Calculations on Ru(acac)2(CO)2* → Ru(acac)(CO)2* + acac* on Ru(0001) with 23.9 B nm⁻² preadsorbed (1.59 nm² cell, acac: acetylacetonate) with optB88-vdW//rev-vdW-DF2 (remark: the same calculation in rev-vdW-DF2 missed its lab check on clean surfaces' barriers; the surface itself rearranges; the search may have missed a lower arrangement of the layer; only an estimate, as no saddle converged; the clean surface's value is doubtful; it binds differently on the clean surface) yield an energy of the transition state less that on the clean surface, both relative to the gas of 1.90 eV.
Calculations on S_i in NbAl3 (niobium trialuminide) (I4/mmm) (under 1 bar of S2, if no compound forms) with DFT-r2SCAN (remark: not checked against measurements) yield a log10 of the solubility in S atoms per host atom (100 °C) of -49.8, a log10 of the solubility in S atoms per host atom (400 °C) of -29.9 and a log10 of the solubility in S atoms per host atom (800 °C) of -20.7.